DFT results

| crystal | space group | functional | remark | result |
|---|---|---|---|---|
| 14H-SiC | P3m1, trigonal | r²SCAN | no self-trapped carrier was found | energy gain upon hole self-trapping 0.00 eV |
| SmCuO2 | R-3m | r²SCAN | - | E_form -2.5 eV/atom |
| Sr3SnSe2S2 | Cm, monoclinic | G0W0 from r2SCAN (with r2SCAN's spin-orbit coupling added) | - | smallest direct bandgap in single-shot GW (G₀W₀) with spin–orbit effects 1.78 eV; calculated G₀W₀+SOC gap difference Eg(direct) − Eg(fundamental) 0.00 eV |
| B5C2N5 | Cc, monoclinic | HSE06 | - | calculated Eg 1.9 eV |
| AgGaSnF7 | Imma | r²SCAN | - | volume per atom 16 Å3/atom |
| PbY2O2(105) surface | I4/mmm, tetragonal | r²SCAN | - | work function 3.4 eV |
| ZnTiN2 | Cm, monoclinic | r2SCAN+rVV10 | - | E_form -1.1 eV/atom |
| LiAlS2(001) surface | P-4m2, tetragonal | r2SCAN+rVV10 | - | IP 4.2 eV |